First-principles data

a-SiO2 with an OH site density of 4.1 sites/nm², reaction O-H* + HfCp2Me2 → O-Hf(C5H5)2Me* + CH4 (HfCp2Me2 = bis(cyclopentadienyl)dimethylhafnium) at a full inhibitor layer of trimethoxy(propyl)silane (bound by Si(nPr)(OMe)3 + H* → SiC5H13O2* + CH4O; 2.8 per nm²), less one molecule per cell,, cell footprint 1.45 nm² | r2SCAN+rVV10 (remark: one patch of a glass that a learned potential made; the slab has a lower form) | Bader charge of the reacting O atom at the transition state -1.48 e | Bader charge of the reacting H atom at the transition state 0.53 e | Bader charge of the reacting Hf atom at the transition state 2.19 e | Bader charge of the reacting C atom at the transition state -0.47 e
amorphous HfO2 surface bearing 6.7 OH groups per nm², reaction O-H* + O-Hf(NEtMe)3* → (O)2Hf(NEtMe)2* + HNEtMe (later ligand exchange; following O-H* + Hf(NEtMe)4 → O-Hf(NEtMe)3* + HNEtMe; the grafted Hf is bonded to two O and one OH of the surface), cell cross-section 1.19 nm² parallel to the surface | r2SCAN+rVV10 (remark: one patch of a glass that a learned potential made) | Bader charge of the reacting O atom at the transition state -1.28 e | Bader charge of the reacting H atom at the transition state 0.57 e | Bader charge of the reacting Hf atom at the transition state 2.60 e | Bader charge of the reacting N atom at the transition state -1.23 e
GaAs(110), with one OH on each top Ga and one H on each top As, reaction O-H* + SiMe3(NMe2) → O-SiMe3* + HNMe2 (first ligand exchange), 1.35 nm² cell | r2SCAN+rVV10 | Bader charge of the reacting O atom at the transition state -1.28 e | Bader charge of the reacting H atom at the transition state 0.52 e | Bader charge of the reacting Si atom at the transition state 2.97 e | Bader charge of the reacting N atom at the transition state -1.38 e
Cu2O(100) with 5.6 bridging OH/nm² (model of native copper oxide), reaction O-H* + AlMe3 → O-AlMe2* + CH4 (AlMe3 = trimethylaluminium), cell footprint 1.43 nm² | r2SCAN+rVV10 | Bader charge of the reacting O atom at the transition state -1.34 e | Bader charge of the reacting H atom at the transition state 0.47 e | Bader charge of the reacting Al atom at the transition state 2.43 e | Bader charge of the reacting C atom at the transition state -0.65 e
(0001) surface of β-Si3N4 with 6.0 OH and 6.0 NH groups per square nanometre, reaction O-H* + Ru(tmm)(CO)3 → O-Ru(CO)3(tmm·H)* (Ru(tmm)(CO)3 = tricarbonyl(trimethylenemethane)ruthenium) at a full inhibitor layer of bis(dimethylamino)dimethylsilane (bound by SiMe2(NMe2)2 + H* → SiC4H12N* + C2H7N; 2.0 per nm²), less one molecule per cell,, cell footprint 1.50 nm² | r2SCAN+rVV10 (remark: the slab has a lower form) | Bader charge of the reacting O atom at the transition state -1.53 e | Bader charge of the reacting H atom at the transition state 0.22 e | Bader charge of the reacting Ru atom at the transition state 0.98 e | Bader charge of the reacting C atom at the transition state -0.18 e
TiN(111) terminated by a full O overlayer where the next N plane would sit, with one H per three O, reaction OH* + aniline → NHPh* + H2O, cell footprint 0.93 nm² | r2SCAN+rVV10 | Bader charge of the reacting O atom at the transition state -1.22 e | Bader charge of the reacting N atom at the transition state -1.27 e | Bader charge of the reacting H atom at the transition state 0.61 e
a-Si2N2O (NH2: 1.7 nm⁻², OH: 3.4 nm⁻², NH: 3.4 nm⁻²), reaction O-[C3H9Si]* + HfCl4 → O-HfCl3* + [C3H9Si]Cl at a full inhibitor layer of (dimethylamino)trimethylsilane (bound by SiMe3(NMe2) + H* → SiC3H9* + C2H7N; 2.5 per nm²), cell footprint 1.18 nm² | r2SCAN+rVV10 (remark: one patch of a glass that a learned potential made; the slab has a lower form) | Bader charge of the reacting O atom at the transition state -1.54 e | Bader charge of the reacting Si atom at the transition state 2.89 e | Bader charge of the reacting Hf atom at the transition state 2.51 e | Bader charge of the reacting Cl atom at the transition state -0.70 e
hydroxylated monoclinic ZrO2(-111), with 4.5 bridging OH per nm², reaction O-H* + MoO2Cl2 → O-MoO2Cl* + HCl, 1.33 nm² cell | r2SCAN+rVV10 (remark: the saddle covers only part of the step) | Bader charge of the reacting O atom at the transition state -1.22 e | Bader charge of the reacting H atom at the transition state 0.61 e | Bader charge of the reacting Mo atom at the transition state 2.65 e | Bader charge of the reacting Cl atom at the transition state -0.76 e
a-Al2O3 with an OH site density of 7.2 sites/nm², reaction [C2H5O]* + Ru(tmm)(CO)3 → [C2H5O]Ru(tmm)(CO)2* + CO (Ru(tmm)(CO)3 = tricarbonyl(trimethylenemethane)ruthenium) at a full inhibitor layer of ethanol (bound by EtOH + OH* → C2H5O* + H2O; 5.4 per nm²), cell footprint 1.11 nm² | r2SCAN+rVV10 (remark: one patch of a glass that a learned potential made; the slab has a lower form) | Bader charge of the reacting O atom at the transition state -1.39 e | Bader charge of the reacting Ru atom at the transition state 0.81 e | Bader charge of the reacting C atom at the transition state 1.18 e
a-TiO2 with an OH site density of 4.1 sites/nm², reaction [C5H13O2Si]* + Ru(tmm)(CO)3 → [C5H13O2Si]Ru(tmm)(CO)2* + CO (Ru(tmm)(CO)3 = tricarbonyl(trimethylenemethane)ruthenium) at a full inhibitor layer of trimethoxy(propyl)silane (bound by Si(nPr)(OMe)3 + H* → SiC5H13O2* + CH4O; 2.0 per nm²), cell footprint 1.46 nm² | r2SCAN+rVV10 (remark: an unconfirmed saddle; one patch of a glass that a learned potential made) | Bader charge of the reacting O atom at the transition state -1.41 e | Bader charge of the reacting Ru atom at the transition state 0.89 e | Bader charge of the reacting C atom at the transition state 1.12 e
a-Ta2O5 with an OH site density of 4.7 sites/nm², reaction [C5H13O2Si]* + Ru(tmm)(CO)3 → [C5H13O2Si]Ru(tmm)(CO)2* + CO (Ru(tmm)(CO)3 = tricarbonyl(trimethylenemethane)ruthenium) at a full inhibitor layer of trimethoxy(propyl)silane (bound by Si(nPr)(OMe)3 + H* → SiC5H13O2* + CH4O; 1.6 per nm²), less one molecule per cell,, cell footprint 1.27 nm² | r2SCAN+rVV10 (remark: an unconfirmed saddle; one patch of a glass that a learned potential made; the slab has a lower form) | Bader charge of the reacting O atom at the transition state -1.41 e | Bader charge of the reacting Ru atom at the transition state 0.89 e | Bader charge of the reacting C atom at the transition state 1.12 e
bare Pt(111), reaction [C2H5O]* + Ru(tmm)(CO)3 → [C2H5O]Ru(tmm)(CO)2* + CO (Ru(tmm)(CO)3 = tricarbonyl(trimethylenemethane)ruthenium) at a full inhibitor layer of ethanol (bound by EtOH → C2H5O* + ½ H2; 4.2 per nm²), less one molecule per cell,, 1.67 nm² cell | r2SCAN+rVV10 | Bader charge of the reacting O atom at the transition state -1.17 e | Bader charge of the reacting Ru atom at the transition state 0.94 e | Bader charge of the reacting C atom at the transition state 1.17 e
amorphous WO3 slab with a surface OH density of 4.1 per nm², modeling the native oxide on tungsten, reaction C4H9S* → C4H8 + S* + H* at a full inhibitor layer of butanethiol (bound by BuSH + OH* → C4H9S* + H2O; 4.1 per nm²), cell footprint 1.46 nm² | r2SCAN+rVV10 (remark: one patch of a glass that a learned potential made) | Bader charge of the reacting O atom at the transition state -0.96 e | Bader charge of the reacting S atom at the transition state -0.53 e | Bader charge of the reacting H atom at the transition state 0.44 e